DFT results

## fluorinated rutile SnO2(110), with 4.7 terminal F and 4.7 bridging F per nm², after replacing 1.6 O per nm² by 2 F each, reaction O(surface) + F2(g) → 2 F(surface) + 1/2 O2(g), 1.29 nm² cell
r2SCAN+rVV10 results
remark: not checked against measurements; a rebuilt layer, which a real surface needn't reach; sensitive to the slab's thickness
mean reaction energy (from zero up to this coverage): -3.24 eV

## wurtzite-structure GaN containing 16.7 at.% magnesium and 16.7 at.% zirconium relative to total cations, (0001) monodomain film, in-plane biaxial strain -2%, a single quasi-random Ga32Mg8Zr8N48 configuration
DFT-r2SCAN results
remark: the same calculation in r2SCAN+rVV10 missed its lab check
piezoelectric constant d33,f of a clamped film (along its normal): 3.97 pm/V

## amorphous Al2O3 with 7.2 OH per 100 Å² of surface, reaction O-H* + MoF6 → O-MoF5* + HF at a full inhibitor layer of bis(dimethylamino)dimethylsilane (bound by SiMe2(NMe2)2 + H* → SiC4H12N* + C2H7N; 1.8 per nm²), in-plane cell area 1.11 nm²
r2SCAN+rVV10 results
remark: one patch of a glass that a learned potential made; the slab has a lower form
reacting H-F distance at the transition state: 1.11 Å
reacting Mo-O distance at the transition state: 1.92 Å
reacting O-H distance at the transition state: 1.22 Å
reacting Mo-F distance at the transition state: 2.31 Å

## Ti [#194], shear plane (10-10), shear direction [-12-10], remaining stresses zero
DFT-r2SCAN results
remark: in r2SCAN the structure is unstable, or nearly so, even before it's strained
strain energy (at 1.4% shear strain): 0.6 meV/atom
strain energy (at 3.5% shear strain): 3.4 meV/atom
strain energy (at 7% shear strain): 13.0 meV/atom
strain energy (at 8.8% shear strain): 19.8 meV/atom
strain energy (at 10.5% shear strain): 27.2 meV/atom
strain energy (at 11.4% shear strain): 30.9 meV/atom

## monoclinic (P21/c) HfO2 with Al on 6.25% of the cation sites and Ta on 6.25% of the cation sites, stress-free, one quasi-random Hf28Al2Ta2O64 cell
DFT-r2SCAN results
remark: not checked against measurements
mean optical permittivity: 4.55

## InGaZnO4 quenched into the amorphous state at 270 K ps⁻¹, Zn atom (neighbours O at 1.98, 2.03, 2.07, 2.16 and 2.45 Å; nearest metal Ga at 2.91 Å; 2.51 Å from the defect) at interstitial H (charge +1; as a hydroxyl; nearest metals In at 2.5 Å, Zn at 2.5 Å, Zn at 2.7 Å, Zn at 2.7 Å and In at 2.7 Å)
LAK ΔSCF on r2SCAN geometries results
remark: not checked against measurements; a learned potential made the glass; without the cell's charged background, about 0.2 eV higher per unit of positive charge
core-level Zn 2p binding-energy shift (relative to its element's mean in the defect-free film): 0.88 eV

## hydroxylated bixbyite In2O3(111), with 3.4 bridging OH per nm², after replacing 0.6 OH per nm² by F, 1.78 nm² cell
r2SCAN+rVV10 results
shift of the vacuum level from the unmodified surface (against the potential deep in the slab): 0.25 eV

## reaction Rh(MeCp)* → Rh(cyclo[C(CH2)CHCHCHCH])* + H* on Rh(111)
RPBE//rev-vdW-DF2 results
activation barrier from the adsorbed reactant: 1.20 eV

## MoSi2 [#139], point defect Ti_Si
PBEsol + defect scattering theory results
remark: not checked against measurements; only the initial slope, as a whole at.% may add far less
residual resistivity in the dilute limit (averaged over directions): 15.8 μΩ cm per at.%

## β-ZrF4(100) bearing one additional ZrF4 unit, reaction ZrCl2* + 2 F* → ZrF2Cl2(g) at the added Zr atom (originally bonded to 6 F), 1.54 nm² slab cell
r2SCAN+rVV10 results
remark: not checked against measurements
desorption energy of the etch product: 1.87 eV

## indium zinc oxide (amorphous, 1 In per 5 Zn), O atom (bonded to 1 In and 3 Zn; 3.64 Å from the defect) at an O vacancy holding one H (charge +1; as H on metal; the missing O was bonded to 3 In; nearest metals In at 2.1 Å, In at 2.2 Å, In at 2.9 Å, In at 3.5 Å and Zn at 3.6 Å)
DFT-r2SCAN results
remark: such values missed their lab check; a learned potential made the glass
quadrupole coupling C_Q of ¹⁷O: 2.84 MHz
field-gradient asymmetry η: 0.64

## elementary step Si2H6* + Cl* → SiH3SiH2* + HCl* on Cu(111)
r2SCAN+rVV10//rev-vdW-DF2 results
remark: the same calculation in rev-vdW-DF2 missed its lab check; an adsorbate has partly split; the top lies below the separated reactants or products
activation barrier from the separately adsorbed reactants: 1.23 eV

## 4H-SiC [P63mc], N on C's site next to N on C's site, 4H polytype, charge 0, Cs symmetry, local vibrational mode: the 2nd highest of 2, in a phonon gap
DFT-r2SCAN results
share of the mode's kinetic energy (on the defect's N with the longer distance to its nearest Si): 0.58
share of the mode's kinetic energy (on a Si 1.86 Å from the defect's N): 0.11
share of the mode's kinetic energy (on a Si 1.84 Å from the defect's N): 0.03
angle of the motion from the c axis (for the defect's N with the longer distance to its nearest Si): 32 degrees

## clean Ge(001)-(2×1) surface, reaction SiH2Cl2(g) → SiHCl2* + H* (dissociative adsorption; SiHCl2 goes to the Ge atom and H to the Si atom) at the two atoms of one dimer (bare Ge and bare Si), in-plane supercell area 2.56 nm²
HSE06-D3(BJ)//r2SCAN+rVV10 results
remark: r2SCAN+rVV10 missed its lab check on barriers
activation barrier (from the adsorbed state): 0.57 eV
transition-state energy (relative to the separated reactants): -0.15 eV
reverse barrier: 2.06 eV
overall barrier (largest rise from any state to a later one): 0.57 eV

## tungsten (110) (clean starting surface, added chlorine coverage 4.7 nm⁻²), recoil ejection of WCl from the surface, kick along the outward normal to the group WCl as a whole with ligands that it shared with its neighbours, which has 10 W-W, 1 W-Cl and 2 Cl-W bonds to the surface and whose W lies 1.83 Å below the highest atom, 0.85 nm² cell at 0 K, one trajectory after a recoil of 13.84 eV
r2SCAN molecular dynamics results
rise of the WCl (at 15.72 fs): 0.540 Å
rise of the WCl (at 32.84 fs): 1.06 Å
rise of the WCl (at 52 fs): 1.58 Å
rise of the WCl (at 69.56 fs): 2.00 Å
rise of the WCl (at 95.32 fs): 2.54 Å
rise of the WCl (at 124.28 fs): 3.05 Å

## Ir [#225], interstitial fluorine (F_i) diffusion, HF/H2 atmosphere at 1 bar per gas, treated as a dilute solid solution with no compound precipitation
RPBE + harmonic transition-state theory on rescaled r2SCAN geometries and vibrations results
remark: not checked against measurements
log10 of the permeability in atoms/(m s) (100 °C): -95.6
log10 of the permeability in atoms/(m s) (400 °C): -44.9
log10 of the permeability in atoms/(m s) (800 °C): -21.4

## surface reaction CHNH(ads) → CNH(ads) + H(ads) on ScSi(010) with mixed Sc/Si termination (c < a < b)
r2SCAN+rVV10//rev-vdW-DF2 results
remark: the same calculation in rev-vdW-DF2 missed its lab check
activation barrier from the adsorbed reactant: 0.94 eV

## gaseous BiOF, name: fluorooxobismuth
binary-encounter-Bethe (BEB) theory on Hartree-Fock orbitals with an ωB97M-V threshold results
remark: not checked against measurements
electron-impact ionization rate coefficient (Maxwellian electrons, kT = 2 eV): 1.3e-16 m³/s
electron-impact ionization rate coefficient (Maxwellian electrons, kT = 3 eV): 1.1e-15 m³/s
electron-impact ionization rate coefficient (Maxwellian electrons, kT = 5 eV): 7.6e-15 m³/s
electron-impact ionization rate coefficient (Maxwellian electrons, kT = 10 eV): 4.1e-14 m³/s

## the reaction 13/2 Mo(s) + CH3CH(CH3)OH(g) → 3 Mo2C(s) + 1/2 MoO2(s) + 4 H2(g)
optB88-vdW//rev-vdW-DF2 results
remark: not checked against measurements
electronic reaction energy: -1.47 eV
reaction free energy with each gas at 1 bar (200 °C): -3.83 eV
reaction free energy with each gas at 1 bar (300 °C): -4.13 eV
reaction free energy with each gas at 1 bar (400 °C): -4.45 eV

## an O vacancy with added F near the interface of HfO2 on Si(001), 0.3 Å into the amorphous HfO2 from interface 1, the upper (001) face of Si against HfO2
DFT-r2SCAN results
remark: one site in one model; not checked against measurements
binding energy (positive if bound) relative to a free F atom (charge +1 before and after): 6.35 eV

## gaseous SnCl4(NMe3), name: tetrachloro(trimethylamine)tin
B2GP-PLYP-D3(BJ)//ωB97X-D3(BJ) results
remark: not checked against measurements
vertical ionization energy: 10.56 eV
adiabatic ionization energy (the cation is in loosely held pieces): 8.26 eV
vertical electron affinity: 0.93 eV
adiabatic electron affinity: 2.09 eV
anion vertical detachment energy: 3.08 eV

## LuNiGe3 [#65], crystal structure from r2SCAN, cell edges c, a, b in order of increasing length
DFT-HSE06 results
ballistic conductance per area (across the (111) plane): 0.407 ×10¹⁵ S/m²

## gas-phase ion-pair formation e⁻ + MgEt(NH2) → Mg(NH2)⁻ + C2H5⁺ + e⁻
B2GP-PLYP-D3(BJ)//ωB97X-D3(BJ) results
remark: not checked against measurements
thermochemical threshold energy at 0 K: 9.48 eV

## gaseous Si(NH2)(OMe)3, name: aminotrimethoxysilane
binary-encounter-Bethe (BEB) theory on Hartree-Fock orbitals with an ωB97M-V threshold results
remark: not checked against measurements
electron-impact ionization rate coefficient (Maxwellian electrons, kT = 2 eV): 2.2e-16 m³/s
electron-impact ionization rate coefficient (Maxwellian electrons, kT = 3 eV): 2.1e-15 m³/s
electron-impact ionization rate coefficient (Maxwellian electrons, kT = 5 eV): 1.6e-14 m³/s
electron-impact ionization rate coefficient (Maxwellian electrons, kT = 10 eV): 9.9e-14 m³/s

## amorphous Si3N4 with 4.3 F and 4.3 NH per nm², etch step (*N)3SiF + HF(g) + H2O(g) → (*N)2SiF2 + *NH + H2O(g) (HF breaking the Si-N back bond, with H2O as the proton's relay), at the Si that starts bonded to F at 1.58, N at 1.73, N at 1.77 and N at 1.80 Å, whose 1.77 Å bond breaks, 1.16 nm² cell
transition-state theory on HSE06-D3(BJ)//r2SCAN+rVV10 results
remark: r2SCAN+rVV10 missed its lab check on barriers; its edge-sharing tetrahedra may be unusually reactive; one patch of a glass that a learned potential made; one site of one small amorphous model; the surface is metastable, as it has a lower form
log10 of the rate constant of crossing the barrier in s⁻¹ (from the adsorbed state, 25 °C): -9.1
log10 of the rate constant of crossing the barrier in s⁻¹ (from the adsorbed state, 250 °C): -0.3
log10 of the rate constant of crossing the barrier in s⁻¹ (from the adsorbed state, 600 °C): 4.3

## methylated amorphous SiO2 as a model for SiOCH, with 2.8 Si–CH3 nm⁻² and 1.4 OH nm⁻², tricarbonyl(trimethylenemethane)ruthenium adsorbed on a full inhibitor layer of butyltrihydroxysilane (bound by Si(nBu)(OH)3 → SiC4H11O3* + H*; 2.8 per nm²), less one molecule per cell,, in-plane cell area 1.45 nm²
transition-state theory on r2SCAN+rVV10 results
remark: not checked against measurements; one patch of a glass that a learned potential made; the slab may have a lower form; with estimated vibrations
Arrhenius activation energy of molecular desorption (250 °C): 0.70 eV
log10 of the prefactor of molecular desorption in s⁻¹ (250 °C): 17.6
log10 of the rate constant of molecular desorption in s⁻¹ (150 °C): 9.2
log10 of the rate constant of molecular desorption in s⁻¹ (250 °C): 10.8
log10 of the rate constant of molecular desorption in s⁻¹ (350 °C): 11.9

## vacancy-compensated Ba-doped Hf0.5Zr0.5O2 (monoclinic, P21/c) with 6.25% Ba on cation sites and 3.12% vacancies on O sites, stress-free, Hf15Zr15Ba2O62 SQS supercell, one configuration
r2SCAN+rVV10 results
monoclinic angle: 98.4 degrees
volume per cation site: 35.04 Å³

## monoclinic (P21/c) ZrO2 with Lu on 12.5% of the cation sites and Ta on 12.5% of the cation sites, stress-free, one quasi-random Zr24Lu4Ta4O64 cell
r2SCAN+rVV10 results
remark: not checked against measurements
shortest edge of the pseudocubic cell: 5.119 Å
middle edge of the pseudocubic cell: 5.232 Å
longest edge of the pseudocubic cell: 5.273 Å

## HfN [#225], interstitial oxygen (O_i) diffusion, O2 pressure of 1 bar, dilute limit assumed, compound phases excluded
PBEsol + harmonic transition-state theory on rescaled r2SCAN geometries and vibrations results
remark: not checked against measurements; beyond the dilute limit, so only a formal value
log10 of the permeability in atoms/(m s) (100 °C): -11.4

## HfO2:Sm (Pca2₁, 6.25% cation-site substitution, 1.56% of O sites vacant for charge balance), stress-free, single Hf30Sm2O63 special quasirandom structure, lowest-barrier path found without constraints for polarization reversal in 32 formula units
HSE06 on r2SCAN+rVV10 geometries results
remark: 4f levels left out
calculated band gap (at the transition state): 5.04 eV

## lone Mo adatom on F/Si(111) with every first-layer Si atom bearing one F
DFT-PBEsol results
remark: the same calculation in r2SCAN+rVV10 missed its lab check on metal adatoms; the adatom is metastable, as it's lower once it enters or rearranges the surface; functionals disagree on its spin; an idealized termination
adsorption energy from the free atom (negative if bound): -3.475 eV

## (110) surface of molybdenum with a 2×1 superstructure of oxygen in threefold hollows at half-monolayer coverage, C atom (bonded to 3 H and C) of intact adsorbed HexSH, surface coverage 0.89 nm⁻²
r2SCAN on r2SCAN+rVV10 geometries results
remark: at best metastable, as a reacted form is lower
Bader charge of C (ground state): 0.11 e